Computed values

r²SCAN ΔSCF on r²SCAN+rVV10 geometries predicts that a C atom (bonded to 2 H, C and Al; C-C 1.54 Å, C-Al 1.96 Å) of intact adsorbed AlEt3 on F/a-HfO₂ at 6.7 F atoms nm⁻² (at a coverage of 0.84/nm²) (remark: its lab check passed, but had no case like this; one small patch, and a learned potential made the glass; the surface is metastable, as it has a lower form) has a BE(C 1s) relative to E_vac of the surface prior to adsorption (single-line experimental calibration) of 288.47 eV.
r²SCAN ΔSCF on r²SCAN+rVV10 geometries predicts that a Si atom (in a molecule with no bond to the surface; bonded to 4 I) of intact adsorbed SiI4 on amorphous SiO₂ bearing 4.1 OH groups per square nanometer (at a coverage of 0.69/nm²) (remark: not checked against measurements; one small patch, and a learned potential made the glass; the surface is metastable, as it has a lower form) has a Si 2p3/2 binding energy shift relative to Si bonded to 4 I in gas-phase SiI₄ of -0.70 eV, a Si 2p3/2 binding-energy shift excluding final-state relaxation, relative to Si coordinated to 4 I in gaseous SiI₄ of -0.03 eV and an electronic relaxation part of the silicon 2p3/2 XPS shift, referenced to Si attached to 4 I in SiI₄ vapour of -0.67 eV.